compound; symmetry; system; theory; remark; result
RhPt2Al4; R-3m; (10-11) surface, 10.8 Å film; r2SCAN+SOC; -; electronic DOS in a window of about ±0.2 eV centered on the Fermi energy 0.168 states/eV per atom
AuRh2Ba5; Fmmm; V_Rh (q = 0) (site 2 of 2), 32 atoms/cell; HSE06; -; electronic DOS in a window of about ±0.4 eV centered on the Fermi energy 0.562 states/eV per atom
IrNbB3; Cmcm; -; mBEEF; doubtful: it includes the strain energy of another functional's geometry; formation energy from the elements -0.45 eV per atom
ordered In0.125Al0.875As; R3m; Ga_Al (site 2 of 7), site fraction 1/21; LDA; doubtful: it includes the strain energy of another functional's geometry; energy of substitution 0.37 eV